Compound & Space group & Case & Theory & Remark & Result \\
\hline
NbTiB$_4$ & #47 & H interstitial & LDA & - & H–host binding energy for a single guest atom -1.54 eV; effective volume of one added hydrogen atom 2.2 Å3; difference in total cell magnetic moment (with minus without one interstitial H atom) 0.00 Bohr magnetons \\
Ta$_{16}$HfB$_4$C$_{15}$ & #164 & H interstitial & r²SCAN & - & H–host binding energy for a single guest atom -1.80 eV; effective volume of one added hydrogen atom 2.7 Å3; difference in total cell magnetic moment (with minus without one interstitial H atom) 0.00 Bohr magnetons \\
gamma-Nb$_4$N$_3$ & #139 & H interstitial & r²SCAN & in a cell of 14 atoms & H–host binding energy for a single guest atom 0.38 eV; effective volume of one added hydrogen atom 0.6 Å3 \\
Hf$_5$Mg$_4$Sc$_{11}$As$_{20}$ & #87 & H interstitial & r²SCAN & - & H–host binding energy for a single guest atom -1.07 eV; effective volume of one added hydrogen atom 2.3 Å3; difference in total cell magnetic moment (with minus without one interstitial H atom) 0.00 Bohr magnetons \\
NbTi$_4$N$_5$ & #194 & H interstitial & r²SCAN & in a cell of 60 atoms & H–host binding energy for a single guest atom -1.32 eV; effective volume of one added hydrogen atom 2.9 Å3 \\
Zr$_{11}$YN$_{16}$ & #6 & H interstitial & r²SCAN & - & H–host binding energy for a single guest atom 1.19 eV; effective volume of one added hydrogen atom 2.6 Å3; difference in total cell magnetic moment (with minus without one interstitial H atom) 0.00 Bohr magnetons \\
Zr$_2$HfMgN$_4$ & #139 & H interstitial & r²SCAN & - & H–host binding energy for a single guest atom -1.54 eV; effective volume of one added hydrogen atom 3.5 Å3; difference in total cell magnetic moment (with minus without one interstitial H atom) 0.00 Bohr magnetons \\
SnAl$_2$BeAs$_4$ & #121 & H interstitial & r²SCAN+rVV10 & may include the filling of a band & H–host binding energy for a single guest atom -1.62 eV \\
CuGe$_2$P$_3$ & #9 & H interstitial & r²SCAN & may include the filling of a band & H–host binding energy for a single guest atom -1.22 eV \\
Pt$_5$RuNi$_5$Co & #47 & H interstitial & r²SCAN & - & H–host binding energy for a single guest atom -0.19 eV; effective volume of one added hydrogen atom 1.4 Å3; difference in total cell magnetic moment (with minus without one interstitial H atom) -1.24 Bohr magnetons; decrease in total magnetic moment on adding one H atom 1.24 Bohr magnetons \\
Ti$_2$CrN$_3$ & #12 & H interstitial & r²SCAN & - & H–host binding energy for a single guest atom -2.40 eV; effective volume of one added hydrogen atom 4.1 Å3; difference in total cell magnetic moment (with minus without one interstitial H atom) 0.95 Bohr magnetons \\
Co$_2$FeHf & #123 & H interstitial & r²SCAN & - & H–host binding energy for a single guest atom 0.11 eV; effective volume of one added hydrogen atom 2.3 Å3; difference in total cell magnetic moment (with minus without one interstitial H atom) 0.84 Bohr magnetons; decrease in total magnetic moment on adding one H atom -0.84 Bohr magnetons \\
In$_4$PbTe$_3$ & #140 & H interstitial & r²SCAN+rVV10 & in a cell of 16 atoms, may include the filling of a band & H–host binding energy for a single guest atom -0.45 eV \\
Ni$_2$Zr$_3$Sc$_3$ & #8 & H interstitial & r²SCAN & - & H–host binding energy for a single guest atom 1.01 eV; effective volume of one added hydrogen atom 3.0 Å3; difference in total cell magnetic moment (with minus without one interstitial H atom) 0.00 Bohr magnetons \\
WTa$_4$C$_5$ & #87 & H interstitial & r²SCAN & - & H–host binding energy for a single guest atom -1.81 eV; effective volume of one added hydrogen atom 6.6 Å3; difference in total cell magnetic moment (with minus without one interstitial H atom) 0.00 Bohr magnetons \\
Zn$_3$Mg$_6$Sr & #11 & H interstitial & r²SCAN & - & H–host binding energy for a single guest atom 0.24 eV; effective volume of one added hydrogen atom 1.5 Å3; difference in total cell magnetic moment (with minus without one interstitial H atom) 0.00 Bohr magnetons \\
Ga$_3$Pu & #194 & H interstitial & r²SCAN & - & H–host binding energy for a single guest atom 0.00 eV; effective volume of one added hydrogen atom 2.6 Å3; difference in total cell magnetic moment (with minus without one interstitial H atom) 0.18 Bohr magnetons \\
Os$_3$CoAs$_8$ & #12 & H interstitial & r²SCAN & in a cell of 12 atoms & H–host binding energy for a single guest atom -0.85 eV; effective volume of one added hydrogen atom 4.1 Å3 \\
OsW$_8$Si$_{18}$ & #139 & H interstitial & r²SCAN & - & H–host binding energy for a single guest atom -1.81 eV; effective volume of one added hydrogen atom 3.6 Å3; difference in total cell magnetic moment (with minus without one interstitial H atom) 0.00 Bohr magnetons \\
IrCo$_5$Ta$_2$ & #123 & H interstitial & r²SCAN & - & H–host binding energy for a single guest atom 0.09 eV; effective volume of one added hydrogen atom 1.2 Å3; difference in total cell magnetic moment (with minus without one interstitial H atom) -0.98 Bohr magnetons; decrease in total magnetic moment on adding one H atom 0.98 Bohr magnetons \\
NiCoSi$_4$ & #166 & H interstitial & r²SCAN & in a cell of 18 atoms & H–host binding energy for a single guest atom -1.23 eV; effective volume of one added hydrogen atom 3.0 Å3 \\
PtNiSi$_2$ & #31 & H interstitial & r²SCAN & in a cell of 16 atoms & H–host binding energy for a single guest atom -1.11 eV; effective volume of one added hydrogen atom 4.0 Å3 \\
PtLa$_2$ & #62 & H interstitial & r²SCAN & - & H–host binding energy for a single guest atom 0.65 eV; effective volume of one added hydrogen atom 7.0 Å3; difference in total cell magnetic moment (with minus without one interstitial H atom) 0.00 Bohr magnetons \\
BeHfSi & #194 & H interstitial & r²SCAN & - & H–host binding energy for a single guest atom -0.67 eV; effective volume of one added hydrogen atom 1.1 Å3; difference in total cell magnetic moment (with minus without one interstitial H atom) 0.00 Bohr magnetons \\
NbTaTiC$_3$ & #44 & H interstitial & LDA & - & H–host binding energy for a single guest atom -1.14 eV; effective volume of one added hydrogen atom 2.7 Å3; difference in total cell magnetic moment (with minus without one interstitial H atom) 0.00 Bohr magnetons \\
In$_2$Au & #225 & H interstitial & MS2 & in a cell of 12 atoms & H–host binding energy for a single guest atom -0.99 eV; effective volume of one added hydrogen atom 6.8 Å3 \\
Cu$_2$Pd$_2$Y$_5$ & #139 & H interstitial & r²SCAN & in a cell of 18 atoms & H–host binding energy for a single guest atom 1.15 eV; effective volume of one added hydrogen atom 1.7 Å3 \\
Sn$_8$Co$_8$MoNb$_7$ & #216 & H interstitial & r²SCAN & in a cell of 24 atoms & H–host binding energy for a single guest atom -0.78 eV; effective volume of one added hydrogen atom 3.3 Å3 \\
Sc3Al5O12 & Ia-3d & interstitial H & r²SCAN & - & H–host binding energy for a single guest atom -2.57 eV; effective volume of one added hydrogen atom 5.4 Å3; difference in total cell magnetic moment (with minus without one interstitial H atom) 0.45 Bohr magnetons \\
Ti$_3$N & #167 & H interstitial & r²SCAN & - & H–host binding energy for a single guest atom 0.75 eV; effective volume of one added hydrogen atom 0.7 Å3; difference in total cell magnetic moment (with minus without one interstitial H atom) 0.00 Bohr magnetons \\